First-principles data

| Formula | Symmetry | System | Method | Remark | Equilibrium activation energy of diffusion by Ni vacancies, from its most stable site (Ni-rich) [eV] | Equilibrium activation energy of diffusion by Ni vacancies, from its most stable site (Si-rich) [eV] |
|---|---|---|---|---|---|---|
| Ni2Si | Pnma | dissolved Ga, rich limits set by the pure elements or spontaneous vacancies, ignoring other compounds | r²SCAN | this method missed its lab check | 4.88 | 1.72 |